Simulation summary

PBEsol run on SrPdF₆ [R-3, rhombohedral] (remark: doubtful) finished: effective mass of electrons = 3.20 m_0
HSE06+D3 run on ZrS3 [Cmcm], +0.5% uniaxial strain along [001] finished: effective mass of electrons = 0.71 m_0
r2SCAN run on Cd₅Zn₂Se₇ [R3m, rhombohedral], +0.5% biaxial strain in the (0001) plane finished: effective mass of electrons = 0.10 m_0
PBEsol run on Rb3NbTe4 [I-43m] finished: effective mass of electrons = 0.76 m_0
r2SCAN run on BaTa₂Se₂S₄ [Cm, monoclinic], at 2 GPa (remark: doubtful) finished: effective mass of electrons = 1.20 m_0
LDA run on PtN₂ [Pa-3, cubic], +0.8% biaxial strain in the (001) plane (remark: doubtful) finished: effective mass of electrons = 0.54 m_0
GAM run on BSc3N4 [Imm2] finished: effective mass of electrons = 0.46 m_0
GLLB-SC run on Ba₂AlGaSn₂H₂ [P3m1, trigonal], +2.25% uniaxial strain along [0001], other dimensions held finished: effective mass of electrons = 0.06 m_0
rev-vdW-DF2 run on SnPS3 [R-3] (remark: doubtful) finished: effective mass of electrons = 0.37 m_0
rev-vdW-DF2 run on Mg₂ZnCdO₄ [P-1, triclinic] finished: effective mass of electrons = 0.24 m_0
MS0 run on ZrP₂O₆Cl₂ [P-3m1, trigonal] (remark: doubtful) finished: effective mass of electrons = 1.35 m_0
vdW-DF3-opt2 run on Sc2VPO8 [I-4m2], at 1.5 GPa finished: effective mass of electrons = 1.53 m_0